We ran HSE06 on Mn substituting for Ni in Ti2Ni2Zn3 [R-3m] (1 in 8) and found that its density of states within about 0.4 eV of the Fermi energy is 0.393 states/eV per atom.

When Ir substituting for Rh in cubic intermetallic MgRh2 [#227] (1 in 16) is calculated with HSE06, the density of states within about 0.4 eV of the Fermi energy is 0.564 states/eV per atom.

We ran SG4 on tetragonal intermetallic CaLa4Ag5 [#123] and found that its density of states within about 0.4 eV of the Fermi energy is 0.983 states/eV per atom.

When tetragonal NpRh2Ge2 (neptunium rhodium germanide) [#139] is calculated with optB86b-vdW, the density of states within about 0.4 eV of the Fermi energy is 1.584 states/eV per atom, the DOS spin polarization near E_F is 68.08 % and the highest spin magnetic moment among all atomic sites is 3.800 μ_B.

When a neutral Ti vacancy in cubic Ti6Al2N (titanium aluminum nitride) [#225] (36-atom cell) is calculated with r2SCAN+D3(BJ)-ATM, the density of states within about 0.4 eV of the Fermi energy is 0.944 states/eV per atom.

When WAl2 [Fmmm] is calculated with TM, the density of states within about 0.4 eV of the Fermi energy is 0.798 states/eV per atom.

We ran r2SCAN on Hf substituting for Ti in tetragonal intermetallic TiMnCu4In2 [#123] (1 in 4) and found that its density of states within about 0.4 eV of the Fermi energy is 0.364 states/eV per atom, its DOS spin polarization near E_F is 7.22 %, its M_tot per cell is 17.56 μ_B and its highest spin magnetic moment among all atomic sites is 4.107 μ_B.

We ran BEEF-vdW on Ag substituting for Pt in rhombohedral intermetallic RuPt2Al4 [#166] (1 in 8) (remark: doubtful) and found that its density of states within about 0.4 eV of the Fermi energy is 0.223 states/eV per atom.